IrF2(a) → IrF(a) + F(a) on IrAl(110)-Al/Ir
functional: r2SCAN+rVV10//rev-vdW-DF2
remark: this method puts whole depositions too far uphill
reaction energy relative to isolated adsorbed species, without coadsorbate interactions: -0.38 eV

the reaction CF2O* → CFO* + F* on Ru(0001)
functional: RPBE//rev-vdW-DF2
remark: not checked against measurements
reaction energy relative to isolated adsorbed species, without coadsorbate interactions: -0.93 eV

bond scission of adsorbed Si3H8 that gives SiH3SiH2* and SiH3* on the Si-terminated (111) surface of NiSi2
functional: rev-vdW-DF2
remark: not checked against measurements
reaction energy relative to isolated adsorbed species, without coadsorbate interactions: -1.00 eV

Br-transfer step from adsorbed SiBr3 to the Mo(110) surface, SiBr3* → SiBr2* + Br*
functional: rev-vdW-DF2
remark: not checked against measurements
reaction energy relative to isolated adsorbed species, without coadsorbate interactions: -1.91 eV

amorphous SiO2 with 4.1 OH/nm², reaction OH* + tBuCOOH → O2CtBu* + H2O (tBuCOOH = pivalic acid), in-plane cell area 1.45 nm²
functional: r2SCAN+rVV10
remark: not checked against measurements; one patch of a glass that a learned potential made; the slab has a lower form
reaction energy from the separated reactants to the adsorbed products: -0.46 eV
reaction energy between isolated reactants and isolated products: -0.14 eV
gaseous product desorption energy: 0.33 eV

bare W(110), reaction C6H13S* → C6H13* + S* at a full inhibitor layer of hexanethiol (bound by HexSH → C6H13S* + ½ H2; 6.1 per nm²), 1.48 nm² cell
functional: rev-vdW-DF2//r2SCAN+rVV10
remark: r2SCAN+rVV10 missed its lab check on layers' densities and losses; the products may lie far above their lowest places; the reference surface relaxed to a lower form
ΔE_rxn to the adsorbed products: -0.08 eV

reaction of adsorbed PtCl2(CO)2 with adsorbed SiCl3 to give adsorbed PtCl(CO)2 and SiCl4 on silicon-terminated PtSi(011) (lattice constants b < a < c)
functional: rev-vdW-DF2
remark: this method puts whole depositions too far uphill; a pose with a barely broken bond is lower; a bond is so stretched that an adsorbate may be little more than its pieces
reaction energy relative to isolated adsorbed species, without coadsorbate interactions: 0.24 eV

Re(0001) with a terrace Cl coverage of 5.7 nm⁻², etch step *ReCl2 + *Cl → ReCl3(g) (the Re is an adatom, and takes Cl from the terrace), 1.05 nm² slab cell
functional: r2SCAN+rVV10
remark: not checked against measurements; the open-shell product is less sure
ΔE to the separated products: 5.61 eV
energy change on desorption of the gaseous product: 4.97 eV
ΔE_des of the volatile product from its most stable adsorbed configuration located: 5.02 eV

Si32P4O74 supercell representing PSG with Si/P = 8, reaction Si-O + NH3 → Si-NH2 + H-O of one molecule with one Si-O bond, at one 1.63 Å bond picked for a low transition state and for a low product, with the attacked Si bonded to 4 O, and the leaving O to 1 P and 1 Si at an angle of 155° to the bond
functional: r2SCAN+rVV10
remark: this method missed its lab check on reaction energies; the glass is a bond-switching model
energy of the product minus that of the free molecule plus the empty glass: -0.31 eV

reaction AlCpI2* → AlCpI* + I* on Al/Rh-terminated RhAl(110)
functional: r2SCAN+rVV10//rev-vdW-DF2
remark: this method puts whole depositions too far uphill
reaction energy relative to isolated adsorbed species, without coadsorbate interactions: -0.56 eV

the reaction MoI2* + H* → MoI* + HI* on Si-terminated hexagonal MoSi2(10-11)
functional: RPBE//rev-vdW-DF2
remark: this method puts whole depositions too far uphill
reaction energy relative to isolated adsorbed species, without coadsorbate interactions: 1.19 eV

amorphous HfO2 with 6.7 OH/nm², reaction O-H* + HfI4 → O-HfI3* + HI at a full inhibitor layer of trimethoxy(propyl)silane (bound by Si(nPr)(OMe)3 + H* → SiC5H13O2* + CH4O; 2.5 per nm²), in-plane cell area 1.19 nm²
functional: r2SCAN+rVV10
remark: not checked against measurements; one patch of a glass that a learned potential made; the separated products may be too high
reaction energy between isolated reactants and isolated products: -0.43 eV

CH2CH(CH)O* + O* → CH2CH(C)O* + OH* on Rh(211)
functional: RPBE//rev-vdW-DF2
remark: not checked against measurements
reaction energy relative to isolated adsorbed species, without coadsorbate interactions: -0.75 eV

reaction Al(hfac)(CH3)* → Al(hfac)* + CH3* on Cu(111), hfac: hexafluoroacetylacetonate
functional: RPBE//rev-vdW-DF2
remark: this method puts whole depositions too far uphill
reaction energy relative to isolated adsorbed species, without coadsorbate interactions: 0.43 eV

Br atom transfer from adsorbed SiBrI2 to the Si-terminated C54-TiSi2(111) surface, leaving SiI2*
functional: r2SCAN+rVV10//rev-vdW-DF2
remark: not checked against measurements
reaction energy relative to isolated adsorbed species, without coadsorbate interactions: -0.08 eV

the reaction CH3CH(CH3)OH* → CH3CH(CH3)O* + H* on Ni(111)
functional: RPBE//rev-vdW-DF2
remark: not checked against measurements
reaction energy relative to isolated adsorbed species, without coadsorbate interactions: -0.32 eV

the reaction CH3CNHCH3* → CH3CNHCH2* + H* on Ni-terminated δ-Ni2Si(100) (axes b < a < c)
functional: rev-vdW-DF2
remark: not checked against measurements
reaction energy relative to isolated adsorbed species, without coadsorbate interactions: 0.19 eV

elementary step SiH3I* + * → SiH2I* + H* on Mo3Si(110) with Si termination
functional: rev-vdW-DF2
remark: not checked against measurements
reaction energy relative to isolated adsorbed species, without coadsorbate interactions: 0.28 eV

reaction Ru(acac)2(CO)* → Ru(acac)2* + CO* on Al-terminated RuAl(100), acac: acetylacetonate
functional: r2SCAN+rVV10//rev-vdW-DF2
remark: this method puts whole depositions too far uphill
reaction energy relative to isolated adsorbed species, without coadsorbate interactions: 0.99 eV

CHCHNH2(a) → CHCHNH(a) + H(a) on NiAl(110)-Al/Ni
functional: optB88-vdW//rev-vdW-DF2
remark: not checked against measurements
reaction energy relative to isolated adsorbed species, without coadsorbate interactions: -0.32 eV

reaction cyclo[CH2CH2CH2CHCHCH]* → chd* + H* on Al-terminated γ-TiAl(110), chd: 1,3-cyclohexadiene
functional: rev-vdW-DF2
remark: not checked against measurements
reaction energy relative to isolated adsorbed species, without coadsorbate interactions: 0.28 eV

otherwise clean silicon (001) surface with (2×1) terraces separated by rebonded SB steps, reaction Br* + H* → HBr(g) (recombinative desorption) at two neighbouring rebonded atoms at a step's foot (Ge-Br and Ge-H), in-plane supercell area 4.73 nm²
functional: r2SCAN+rVV10
remark: not checked against measurements; a structure isn't fully relaxed; the steps were kept buckled, though a level form with spins is lower in some methods
E_rxn to fully separated products: 2.31 eV

AlN(0001) with three NH2 and one NH3 per four surface Al atoms, reaction Mo(MeCp)(CO)2(NO) → Mo(MeCp)(CO)(NO)* + CO (Mo(MeCp)(CO)2(NO) = dicarbonyl(methylcyclopentadienyl)(nitrosyl)molybdenum), in-plane cell area 1.00 nm²
functional: r2SCAN+rVV10
remark: not checked against measurements; the polar slab has an unscreened field
reaction energy from the separated reactants to the adsorbed products: 0.51 eV
reaction energy between isolated reactants and isolated products: 0.70 eV
gaseous product desorption energy: 0.19 eV

CoSi2(111) surface reaction SiCl3N(C(CH3)(NCH(CH3)2))(CH(CH3)2) → iPr-amd + SiCl3 (Si termination, all species adsorbed), iPr-amd: N,N'-diisopropylacetamidinate
functional: rev-vdW-DF2
remark: not checked against measurements; a lower, chelated state may have been missed
reaction energy relative to isolated adsorbed species, without coadsorbate interactions: -1.60 eV

bare (0001) surface of α-Al2O3, etch step HBr(g) → Br (on 1 Al) + H (on 1 O) (HBr splitting its H-Br bond, starting over Al and O), 1.37 nm² slab cell
functional: RPBE//r2SCAN+rVV10
remark: not checked against measurements
reaction energy relative to the separated reactants: -1.62 eV
energy change for the same dissociation on going from isolated reactants to the most stable product identified (whose bonding need not match the equation): -1.79 eV

reaction EtCpH* → (EtCp)* + H* on Al/Co-terminated CoAl(110), EtCpH: 1-ethylcyclopentadiene
functional: optB88-vdW//rev-vdW-DF2
remark: not checked against measurements
reaction energy relative to isolated adsorbed species, without coadsorbate interactions: -0.26 eV

reaction RuCp2* → Ru(Cp)* + (Cp)* on Ru/Si-terminated CsCl-type RuSi(110)
functional: r2SCAN+rVV10//rev-vdW-DF2
remark: this method puts whole depositions too far uphill
reaction energy relative to isolated adsorbed species, without coadsorbate interactions: -0.93 eV

Sc(C2H5)Br2(a) → Sc(C2H4)Br2(a) + H(a) on Al3Sc(111)-Al/Sc
functional: rev-vdW-DF2
remark: this method puts whole depositions too far uphill
reaction energy relative to isolated adsorbed species, without coadsorbate interactions: 0.08 eV

the reaction Ti(CH3CH(CH2)CH3)Cl3* → Ti(CH3C(CH2)CH3)Cl3* + H* on Al-terminated Al3Ti(110)
functional: rev-vdW-DF2
remark: this method puts whole depositions too far uphill
reaction energy relative to isolated adsorbed species, without coadsorbate interactions: 0.44 eV

elementary step Ni(PF3)* + * → Ni* + PF3* on NiSi(111) (Ni/Si termination)
functional: RPBE//rev-vdW-DF2
remark: this method puts whole depositions too far uphill
reaction energy relative to isolated adsorbed species, without coadsorbate interactions: 0.87 eV

H-terminated Si(001)-(2×1) with one P atom in the nearest equivalent surface site not bonded to the reaction site, reaction H* + H* → H2(g) (recombinative desorption) at neighbouring atoms of two dimers in one row (Si-H and Si-H), P with no H attached, in-plane cell area 2.36 nm2
functional: RPBE//r2SCAN+rVV10
remark: not checked against measurements
E_rxn to fully separated products: 2.09 eV
ΔE(ads. products), pre-desorption reaction energy: 2.10 eV
ΔE_des of the gaseous product: -0.02 eV

the reaction Ta(NH)Cl2* → TaCl2* + NH* on N-terminated ε-TaN(10-11)
functional: optB88-vdW//rev-vdW-DF2
remark: this method puts whole depositions too far uphill
reaction energy relative to isolated adsorbed species, without coadsorbate interactions: 0.46 eV